First-principles data

compound & case & method & remark & quadrupole coupling C_Q of ¹⁷O [MHz] \\
\hline
amorphous InGaZnO$_4$ (a-InGaZnO$_4$) & O atom (bonded to 1 In, 1 Ga and 2 Zn; 3.06 Å from the defect) at an O vacancy holding two H (charge +2; as one H on metal and a hydroxyl; the missing O was bonded to 1 In, 1 Ga and 1 Zn; nearest metals Ga at 1.8 Å, In at 2.4 Å, Zn at 2.5 Å, Zn at 3.0 Å and Ga at 3.6 Å) & HSE06 on r²SCAN geometries & such values missed their lab check; a learned potential made the glass & -3.66 \\